Computed values

Within r2SCAN, for the best-conducting or the mean polarisation, C14 Laves phase Tc<sub>2</sub>Sc is found to have an energy of the lowest-lying plasmon mode for the most conducting or the mean polarization of 10.32 eV.